First-principles data

Formula; Space group; System; Functional; E_vac − E_VBM [eV]
CsTiSeS₂; P1̄; (100) surface plane, film 21.5 angstroms in thickness; HSEsol+SOC; 5.5
magnesium hafnate (MgHfO₃); R3̄; (101̄1) surface plane, film 4.4 angstroms in thickness; LDA; 5.8
BaAgI3; C2/m; (001) surface, 10.2 Å film; HSE06; 6.5
RbAgC₂; P4/mmm; (110) surface plane, film 15.8 angstroms in thickness; HSE06; 5.7